Simulation summary

At the PBEsol level, ZrNi3Zn2 (P-3m1) shows a lowest optical phonon frequency at Γ (imaginary shown as negative) of 52.41 cm-1.
At the PBEsol level, Bi2AsTe (R-3m) shows a lowest optical phonon frequency at Γ (imaginary shown as negative) of 53.39 cm-1.
According to PBEsol, FrZnAs (P-6m2) has a lowest optical phonon frequency at Γ (imaginary shown as negative) of 52.58 cm-1.
According to PET-MAD-S 1.6 (machine-learned potential), Pb3S2Se (C2/c) has a lowest optical phonon frequency at Γ (imaginary shown as negative) of 18.08 cm-1.
At the SevenNet-0 (machine-learned potential) level, SrPd2In (R-3m) shows a lowest optical phonon frequency at Γ (imaginary shown as negative) of 64.98 cm-1.
According to PBEsol, Rb2LiAs (Cmcm) has a lowest optical phonon frequency at Γ (imaginary shown as negative) of 46.84 cm-1.
At the PBEsol level, K2N2F (C2/m) shows a lowest optical phonon frequency at Γ (imaginary shown as negative) of 104.2 cm-1.
According to PBEsol, CsLiCdO2 (P-1) (remark: doubtful: it relaxed to a cell whose proportions differ from the given one's by over 8%) has a lowest optical phonon frequency at Γ (imaginary shown as negative) of 42.21 cm-1.
At the PBEsol level, Ru5Ni3 (P-6m2) shows a lowest optical phonon frequency at Γ (imaginary shown as negative) of 58.81 cm-1.
According to PBEsol, NbWSi2C4 (P3m1) has a lowest optical phonon frequency at Γ (imaginary shown as negative) of 79.59 cm-1.
At the MACE-MPA-0 (machine-learned potential) level, Pd2NiAu (P4/mmm) shows a lowest optical phonon frequency at Γ (imaginary shown as negative) of 84.27 cm-1.
According to PET-OMAD-S (machine-learned potential), Mg4Rh5Zn (P4/mmm) has a lowest optical phonon frequency at Γ (imaginary shown as negative) of 67.72 cm-1.
According to MACE-MPA-0 (machine-learned potential), V2W (P63/mmc) has a lowest optical phonon frequency at Γ (imaginary shown as negative) of 67.62 cm-1.
At the EAM (force field) level, Ti4Fe (I4/m) shows a lowest optical phonon frequency at Γ (imaginary shown as negative) of 140.0 cm-1.
At the PET-OMAD-S (machine-learned potential) level, InAlPSb (P21/m) shows a lowest optical phonon frequency at Γ (imaginary shown as negative) of 22.23 cm-1.
According to MACE-MPA-0 (machine-learned potential), ScZrCoSi2 (C2/m) has a lowest optical phonon frequency at Γ (imaginary shown as negative) of 110.8 cm-1.
According to AM05, Sr4Ca3Au2 (C2/m) has a lowest optical phonon frequency at Γ (imaginary shown as negative) of 41.02 cm-1.
At the MACE-MPA-0 (machine-learned potential) level, Ni2AuCu (P4mm) shows a lowest optical phonon frequency at Γ (imaginary shown as negative) of 87.29 cm-1.
According to MACE-MPA-0 (machine-learned potential), Nb2WMo8 (C2/m) has a lowest optical phonon frequency at Γ (imaginary shown as negative) of 107.5 cm-1.
According to rVV10, W2O3I4 (C2/m) has a lowest optical phonon frequency at Γ (imaginary shown as negative) of 43.47 cm-1.
At the MACE-MPA-0 (machine-learned potential) level, Ag6Al (R-3) shows a lowest optical phonon frequency at Γ (imaginary shown as negative) of 71.26 cm-1.
According to MACE-MPA-0 (machine-learned potential), UMn4P2 (P42/mnm) has a lowest optical phonon frequency at Γ (imaginary shown as negative) of 65.19 cm-1.
At the PET-OMAD-S (machine-learned potential) level, Ta4Nb4Mo (I4/mmm) shows a lowest optical phonon frequency at Γ (imaginary shown as negative) of 79.37 cm-1.
At the PET-OMat-S (machine-learned potential) level, ZrNi2Ge3 (I4/mmm) shows a lowest optical phonon frequency at Γ (imaginary shown as negative) of 58.23 cm-1.